Within r2SCAN meta-GGA, SnPbMg2Se2Te2 (P3m1, trigonal) is found to have a hole mass (harmonic mean over directions) of 0.534 m_e and a median energy of the optical transitions of 4.053 eV.
GeGaSbSe (P3m1) was studied in BLYP+D3 (remark: doubtful: it relaxed to a cell whose proportions differ from the given one's by over 8%), where its shear modulus (Hill average) equals 18.64 GPa, its Young's modulus (Hill average) equals 47.02 GPa, its elastic constant C11 equals 82.27 GPa, its elastic constant C12 equals 21.47 GPa and its elastic constant C13 equals 20.00 GPa.
Pd4PtNi5 (C2/m, monoclinic) was studied in r2SCAN meta-GGA, where its density of states within about 0.2 eV of the Fermi level equals 0.977 states/eV per atom, its spin polarisation near the Fermi level equals -72.26 % and its largest spin moment on one atom equals 0.924 μB.
Pb4Sn2S3Te3 (P3m1, trigonal) was studied in evGW@r2SCAN, where its calculated band gap equals 0.46 eV.